Computed values

| compound | symmetry | system | theory | remark | result |
|---|---|---|---|---|---|
| amorphous Si2N2O with 1.7 NH2, 3.4 OH and 3.4 NH per nm², after adsorbing 6.8 HF per nm² | - | surface unit cell of 1.18 nm² | r2SCAN+rVV10 | a rebuilt layer, which a real surface needn't reach; from a provisional projection; one patch of a glass that a learned potential made; the starting surface has a lower form | mean ICOHP of the intact back bonds to N, O before the modification (surface Si bonded to 1 F of the added atoms) -8.34 eV; mean ICOHP of the intact back bonds to N, O after the modification (surface Si bonded to 1 F of the added atoms) -8.80 eV |
| 3C-carborundum | F-43m | Cr substitutional on Si (Cr_Si), spin-polarized, total moment 1 μB at charge state +1 and 2 μB at charge state 0 | HISS | such values missed their lab check | vertical emission energy if radiative (electron capture at charge +1) 2.29 eV; vertical photoionization energy (hole release from charge +1) 0.47 eV |